Task: estimate the hybrid DFT (HSE06) result for AgHgInTe3 (Cc) (remark: doubtful: it includes the strain energy of another functional's geometry).
Answer: energy relative to the Cm order with 71% unlike pairs -1.759 meV/atom